DFT results

CsKBi2O5 [P1] | EV93 (remark: doubtful) | hole mass (harmonic mean over directions): 1.389 m_e
Ba$_{3}$Mg$_{3}$Sb$_{2}$AsH$_{3}$ [R3, No. 146] | TM | hole mass (harmonic mean over directions): 0.518 m_e
Ga$_{3}$Al$_{2}$As$_{4}$Sb [Imm2, No. 44] | DFT (PBEsol) | hole mass (harmonic mean over directions): 0.117 m_e | shear modulus (Hill average): 38.50 GPa | Young's modulus (Hill average): 96.68 GPa | Poisson's ratio (Hill average): 0.256 | Vickers hardness (empirical estimate): 5.813 GPa
RbCdIrBr$_{4}$Cl$_{2}$ [C2, No. 5] | DFT (PBEsol) | hole mass (harmonic mean over directions): 2.145 m_e | shear modulus (Hill average): 6.09 GPa | Young's modulus (Hill average): 16.21 GPa | highest zone-centre vibration of the computed cell: 319.7 cm⁻¹ | energy of mixing from RbCdIrCl6 and RbCdIrBr6 in the P312 structure: -0.909 meV/atom | Poisson's ratio (Hill average): 0.332
GdGaO$_{3}$ [C2/m, No. 12] | DFT (PBEsol) (remark: doubtful) | hole mass (harmonic mean over directions): 1.596 m_e
PbZn$_{3}$SeTe$_{3}$ [Pmm2, No. 25] | DFT-LDA | hole mass (harmonic mean over directions): 0.519 m_e
CaWSe2O2 [I41] | optB88-vdW (remark: doubtful) | hole mass (harmonic mean over directions): 1.417 m_e
Al$_{5}$P$_{2}$As$_{2}$Sb [R3m, No. 160] | DFT-LDA | hole mass (harmonic mean over directions): 0.283 m_e
CsMg$_{4}$As$_{3}$ [P4/mmm, No. 123] | DFT (PBEsol) | hole mass (harmonic mean over directions): 1.040 m_e | shear modulus (Hill average): 19.17 GPa | Young's modulus (Hill average): 46.98 GPa | elastic constant C11: 78.60 GPa | elastic constant C12: 14.21 GPa
K$_{4}$AuICl$_{2}$ [P2/m, No. 10] | DFT (PBEsol) (remark: doubtful) | hole mass (harmonic mean over directions): 1.388 m_e
C2BrNO [P-1] | DFT-LDA (remark: doubtful) | hole mass (harmonic mean over directions): 3.247 m_e
Au2CuPS4 [I-4] | optB88-vdW (remark: doubtful: the gap is so narrow that the bands may be inverted) | hole mass (harmonic mean over directions): 0.719 m_e
ZnSiN$_{2}$ [R3m, No. 160] | r2SCAN+rVV10 | hole mass (harmonic mean over directions): 0.682 m_e
MgCd$_{2}$S$_{2}$Te [P3m1, No. 156] | TASK | hole mass (harmonic mean over directions): 0.386 m_e
Mg$_{3}$ZnSe$_{4}$ [P4/mmm, No. 123] | AM05 (remark: doubtful) | hole mass (harmonic mean over directions): 0.469 m_e
MgHg$_{2}$ZnSe$_{4}$ [P$\bar{4}$2m, No. 111] | DFT (PBEsol) (remark: doubtful: the gap is so narrow that the bands may be inverted) | hole mass (harmonic mean over directions): 0.082 m_e
Sn$_{2}$Bi$_{2}$STe$_{4}$ [R3m, No. 160] | DFT-LDA (remark: doubtful: the gap is so narrow that the bands may be inverted) | hole mass (harmonic mean over directions): 0.379 m_e
KLi$_{5}$F$_{6}$ [C2/m, No. 12] | DFT-LDA (remark: doubtful) | hole mass (harmonic mean over directions): 4.042 m_e
BaSrSi$_{4}$ [F$\bar{4}$3m, No. 216] | r2SCAN meta-GGA | hole mass (harmonic mean over directions): 0.294 m_e
MgGa$_{2}$S$_{2}$Te$_{2}$ [C2, No. 5] | r2SCAN meta-GGA (remark: doubtful) | hole mass (harmonic mean over directions): 0.370 m_e
AsSeCl [P3m1, No. 156] | GLLB-SC | hole mass (harmonic mean over directions): 0.964 m_e
BiSbS$_{2}$Te [P2/m, No. 10] | DFT-LDA | hole mass (harmonic mean over directions): 0.155 m_e | highest zone-centre vibration of the computed cell: 246.2 cm⁻¹
Ge$_{3}$S$_{5}$Se [Cm, No. 8] | r2SCAN+D3(BJ) (remark: doubtful) | hole mass (harmonic mean over directions): 0.492 m_e
ZnN$_{2}$F$_{2}$ [C2/m, No. 12] | PBEsol+D3 (remark: doubtful: the cell isn't fully relaxed) | hole mass (harmonic mean over directions): 3.640 m_e
K$_{2}$PdS$_{3}$ [C2/m, No. 12] | AM05 (remark: doubtful) | hole mass (harmonic mean over directions): 1.396 m_e
Au$_{2}$InGaSe$_{2}$Te$_{2}$ [C2, No. 5] | r2SCAN meta-GGA | hole mass (harmonic mean over directions): 0.233 m_e
LiNb$_{3}$O$_{8}$ [C2/c, No. 15] | r2SCAN meta-GGA | hole mass (harmonic mean over directions): 1.945 m_e
Sr$_{4}$Sn$_{2}$TeSe$_{5}$ [C2/m, No. 12] | r2SCAN meta-GGA | hole mass (harmonic mean over directions): 0.458 m_e
ZrSi3C4 [Amm2] | GFN1-xTB (tight binding) (remark: doubtful) | hole mass (harmonic mean over directions): 5.474 m_e
InSnBr3 [C2/m] | DFT (PBEsol) | hole mass (harmonic mean over directions): 0.525 m_e | shear modulus (Hill average): 5.33 GPa | Young's modulus (Hill average): 13.94 GPa | highest zone-centre vibration of the computed cell: 162.7 cm⁻¹ | Poisson's ratio (Hill average): 0.308 | longitudinal speed of sound in a polycrystal: 2.042 km/s
KN$_{3}$ [R$\bar{3}$m, No. 166] | DFT-LDA | hole mass (harmonic mean over directions): 1.811 m_e
CaAg$_{2}$Se$_{2}$ [P$\bar{3}$m1, No. 164] | DFT (PBEsol) | hole mass (harmonic mean over directions): 0.197 m_e | shear modulus (Hill average): 24.23 GPa | Young's modulus (Hill average): 64.18 GPa | elastic constant C11: 96.37 GPa | elastic constant C12: 48.07 GPa